First-principles data

Mg-substituted polar orthorhombic HfO2 with Mg on 3.12% of cation sites and 1.56% of the O sites vacant to compensate it, uniform cation-plane-crossing switching path through Pbcm (oxygen crosses), (111) film, ε_biax = 0%, one quasirandom Hf31MgO63 cell
functional: DFT-r2SCAN
remark: the same calculation in r2SCAN+rVV10 missed its lab check; real films switch at far lower fields
intrinsic coercive field from the path's steepest slope (forward): 18.7 MV/cm
intrinsic coercive field from the path's steepest slope (backward): 18.0 MV/cm

bare RuAl(110), O atom (bonded to C and Ti, and to Al of the surface; one of 2 alike) of intact adsorbed Ti(OMe)4, coverage 1.00 per nm²
functional: RPBE ΔSCF on r2SCAN+rVV10 geometries
remark: not checked against measurements
core-level O 1s binding-energy shift (relative to O bonded to C and Ti in gaseous Ti(OMe)4, after adding the adsorbate-free surface's work function): -0.97 eV

amorphous oxide with a metal composition of In:Ga:Zn = 1:2:1, O atom (bonded to 2 In and 1 Ga; 2.65 Å from the defect) at an O vacancy holding one H (charge +1; as H on metal; the missing O was bonded to 3 Ga; nearest metals Ga at 1.9 Å, Ga at 2.3 Å, Ga at 2.3 Å, Zn at 2.5 Å and Ga at 3.4 Å)
functional: HSE06 on r2SCAN geometries
remark: such values missed their lab check; a learned potential made the glass
quadrupole coupling C_Q of ¹⁷O: 5.50 MHz

one antimony atom substituting for silicon in the uppermost plane of the silicon-terminated (112) face of tetragonal WSi2
functional: BEEF-vdW on rescaled rev-vdW-DF2 geometries
remark: the same calculation in rev-vdW-DF2 missed its lab check on pure metals
substitution energy (Sb taken from gaseous SbH3 minus 3/2 H2, Si returned to solid Si): -2.12 eV
segregation energy (from the like site 4.4 Å deep, negative if this site is favored): -2.91 eV